First-principles data

Compound, Space group, Case, Method, Specific surface energy [J m⁻²]
CaCo2Si2N, I4/mmm, "(100) surface, 3.7 Å slab", PET-OMat-S (machine-learned potential), 1.7
La2CuSn6, Amm2, "(010) surface, 8.9 Å slab", DFT (r2SCAN), 0.8
TaCo2Al5, I4/mmm, "(100) surface, 9.7 Å slab", DFT (r2SCAN), 2.2
TiNiGe2, P4/nmm, "(100) surface, 11.0 Å film", DFT (PBEsol), 1.8